Computed values

Crystal  Symmetry  System  Theory  Remark  Result
amorphous InGaZnO4 (cooled at 3 K/ps)  -  Ga atom (neighbours O at 1.82, 1.84 and 1.88 Å; H at 1.63 Å; nearest metal In at 2.89 Å; 1.63 Å from the defect) at interstitial H (charge -1; as H on metal; nearest metals Ga at 1.6 Å, In at 2.1 Å, Zn at 2.6 Å, Zn at 3.2 Å and Zn at 3.3 Å)  r²SCAN ΔSCF  not checked against measurements; a learned potential made the glass; usually not the lowest form at this charge; includes a lasting rearrangement of the glass; without the cell's charged background, about 0.2 eV higher per unit of positive charge  Ga 2p core-level binding energy shift relative to the Ga average in the defect-free film -0.09 eV
Zr<sub>3</sub>Te (zirconium telluride)  #82  r2SCAN structure  r²SCAN with spin–orbit coupling + Boltzmann transport with a constant mean free path  the same calculation in r2SCAN missed its lab check  ordinary Hall coefficient R<sub>0</sub> at 295 K in a weak field parallel to a (negative for electron-like carriers) -1.95 ×10⁻¹⁰ m³/C; ordinary Hall coefficient R<sub>0</sub> in the low-field limit (T = 295 K, H ∥ c, negative for electrons) 6.68 ×10⁻¹⁰ m³/C; directionally averaged low-field Hall coefficient R<sub>0</sub> at T = 295 K 0.928 ×10⁻¹⁰ m³/C
zinc- and tin-codoped wurtzite AlN, with 12.5% and 12.5% of cation sites occupied, respectively  -  stress-free, one quasi-random Al36Zn6Sn6N48 cell  HSE  the same calculation in r2SCAN+rVV10 missed its lab check  ε<sub>∞</sub> perpendicular to c 4.59; electronic dielectric constant along [0001] 4.81
H-terminated Si(100)-(2×1) (one H per dimer atom)  -  band of the Si-H stretch of SiH bonded to three Si (one mode per cell) at the reacting site before the step Si-H* + BCl3 → Si-BCl2* + HCl, 1.2 nm² cell  rev-vdW-DF2  not checked against measurements  absolute IR intensity A per cell (E-field perpendicular to the surface) 17 km/mol
SiH3F adsorbed on Mo(110)  -  -  RPBE//rev-vdW-DF2  the same calculation in rev-vdW-DF2 missed its lab check on binding energies  harmonic Gibbs free energy of adsorption at 10 Pa and 200 °C -0.69 eV; harmonic Gibbs free energy of adsorption at 10 Pa and 300 °C -0.44 eV; harmonic Gibbs free energy of adsorption at 10 Pa and 400 °C -0.19 eV
Ir(acac)3 + O → Ir(CH<sub>3</sub>C(O)CC(CH<sub>3</sub>)O)(acac)2 + OH (reactants and products adsorbed on Ir(211))  -  acac: acetylacetonate  harmonic transition-state theory on r²SCAN+rVV10//rev-vdW-DF2  the same calculation in rev-vdW-DF2 missed its lab check on barriers  log10 of the forward rate constant in s⁻¹ at 200 °C, per site at unit coverages 0.3; log10 of the forward rate constant in s⁻¹ at 300 °C, per site at unit coverages 2.5; log10 of the forward rate constant in s⁻¹ at 400 °C, per site at unit coverages 4.1; log10(k<sub>rev</sub>/s⁻¹) at 300 °C, per site at unit coverages -11.5
NaSn<sub>2</sub>As<sub>2</sub> (sodium tin arsenide)  #166  r2SCAN structure  PBEsol + Boltzmann transport with a constant mean free path  not checked against measurements; without dispersion, so weakly bound layers or chains may lie too far apart  transverse orbital magnetoresistance Δρ/ρ at Bλ = 100 T nm (averaged over three axes) 0.91 %; transverse orbital magnetoresistance Δρ/ρ at Bλ = 1000 T nm (averaged over three axes) 40 %; longitudinal orbital MR (three-axis average, field × mean free path = 100 T nm) 0.55 %; longitudinal orbital MR (three-axis average, field × mean free path = 1000 T nm) 24 %
m-HfO<sub>2</sub>  -  substitutional ruthenium on the hafnium site (Ru<sub>Hf</sub>), charge -3, spin 1/2, about C1 symmetry, nucleus: Ru with 4 O at 2.02 to 2.13 Å and 1 Hf at 2.67 Å, part of the defect and with the most spin  r²SCAN on HSE06 geometries  transition-metal guests' couplings missed their lab check; this charge is never the stable one; the orbital term is left out, and may be large  ¹⁰¹Ru isotropic hyperfine constant -151 MHz; axial HFC constant b for Ru-101 (A<sub>parallel</sub> = a + 2b) -20.9 MHz